Relaxed structures from a DFT study of the reaction Ru(Me-amd)2(CO)2* + O* → Ru(Me-amd)2(CO)* + CO2* on Ru(10-15) precovered with 5.9 O per nm²

They can include metastable forms and reference structures, such as a clean host or a free molecule. Learned potentials proposed many of the starting structures, and made any amorphous part.

A slab (O10Ru100), relaxed in rev-vdW-DF2 with the first 50 atoms held:
110
Lattice="14.2115 0 0 -6.4626 11.9131 0 0 0 25" pbc="T T F"
Ru 7.378 0.919 6
Ru 6.086 3.301 6
Ru 4.793 5.684 6
Ru 3.501 8.067 6
Ru 2.208 10.449 6
Ru 0.273 0.148 6.134
Ru -1.02 2.53 6.134
Ru -2.312 4.913 6.134
Ru -3.605 7.296 6.134
Ru -4.897 9.678 6.134
Ru 4.793 1.058 6.803
Ru 3.501 3.441 6.803
Ru 2.208 5.824 6.803
Ru 0.916 8.206 6.803
Ru -0.377 10.589 6.803
Ru 11.899 0.287 6.937
Ru 10.607 2.67 6.937
Ru 9.314 5.053 6.937
Ru 8.022 7.435 6.937
Ru 6.729 9.818 6.937
Ru 2.208 1.198 7.607
Ru 0.916 3.581 7.607
Ru -0.377 5.963 7.607
Ru -1.669 8.346 7.607
Ru -2.962 10.729 7.607
Ru 9.314 0.427 7.741
Ru 8.022 2.81 7.741
Ru 6.729 5.192 7.741
Ru 5.437 7.575 7.741
Ru 4.144 9.957 7.741
Ru -0.377 1.338 8.411
Ru -1.669 3.72 8.411
Ru -2.962 6.103 8.411
Ru -4.254 8.485 8.411
Ru -5.547 10.868 8.411
Ru 6.729 0.567 8.544
Ru 5.437 2.949 8.544
Ru 4.144 5.332 8.544
Ru 2.852 7.714 8.544
Ru 1.559 10.097 8.544
Ru 11.25 1.477 9.214
Ru 9.957 3.86 9.214
Ru 8.665 6.242 9.214
Ru 7.372 8.625 9.214
Ru 6.08 11.008 9.214
Ru 4.144 0.706 9.348
Ru 2.852 3.089 9.348
Ru 1.559 5.471 9.348
Ru 0.267 7.854 9.348
Ru -1.026 10.237 9.348
Ru 8.693 1.624 10.011
Ru 7.384 4.006 10.008
Ru 6.09 6.391 10.012
Ru 4.783 8.768 9.992
Ru 3.495 11.137 9.996
Ru 0.283 3.229 10.134
Ru -1.009 5.615 10.114
Ru -2.326 7.997 10.102
Ru 1.565 0.851 10.163
Ru -3.585 10.37 10.159
Ru 6.093 1.761 10.786
Ru 4.804 4.138 10.784
Ru 3.48 6.495 10.814
Ru 0.892 11.28 10.815
Ru 13.184 0.977 10.931
Ru 11.863 3.344 10.923
Ru 10.584 5.733 10.921
Ru 9.27 8.124 10.932
Ru 2.164 8.886 10.857
Ru 8.002 10.525 10.922
Ru 3.504 1.846 11.599
Ru 0.903 6.632 11.587
Ru -0.352 9.045 11.636
Ru 9.292 3.509 11.731
Ru 2.165 4.287 11.68
Ru 7.99 5.87 11.736
Ru -1.692 11.437 11.653
Ru 10.608 1.185 11.781
Ru 6.768 8.239 11.776
Ru 5.482 10.68 11.823
Ru -1.691 6.748 12.33
Ru -0.439 4.48 12.352
Ru -2.994 9.158 12.44
Ru -4.177 11.584 12.39
Ru 7.953 1.288 12.469
Ru 1.037 2.104 12.483
Ru 6.7 3.626 12.467
Ru 5.409 5.933 12.482
Ru 4.093 8.34 12.512
Ru 2.776 10.782 12.519
Ru 11.212 4.629 13.118
Ru 9.924 6.811 13.142
Ru 5.503 1.44 13.227
Ru 12.606 2.226 13.171
Ru 4.159 3.779 13.219
O 5.723 9.169 13.217
Ru 8.701 9.366 13.154
O 4.355 11.7 13.211
Ru 7.481 11.786 13.161
Ru 2.974 6.161 13.329
O -1.329 8.432 13.279
Ru 0.301 11.088 13.315
Ru 1.67 8.598 13.414
O 2.169 3.496 13.555
O 0.008 1.58 14.132
O -1.386 4.027 14.078
O -3.981 8.479 14.105
O -5.09 11.088 14.093
O 2.228 7.223 14.649
O 0.826 9.885 14.605
